Computed values

We ran r2SCAN ΔSCF on r2SCAN+rVV10 geometries on a surface W atom (bonded to 2 H and 10 W, and to S of the adsorbate; 0.1 Å above the adsorbate-free surface's top heavy atom) beside reacted H2S (split into S (on W) and 2 × H (on W)) on bare W(110) (coverage 0.88 per nm²) (remark: its lab check passed, but had no case like this; other products may be lower) and found that its W 4f7/2 binding energy (referenced to the Fermi level, calibrated to one measured line) is 31.51 eV, its tungsten 4f7/2 core-electron binding energy shift (ΔCEBE) from the same level in the substrate is 0.12 eV, its initial-state contribution to the W 4f7/2 core-level shift relative to the substrate peak is 0.29 eV and its W 4f7/2 XPS shift due to final-state effects, measured from the substrate's own peak is -0.17 eV.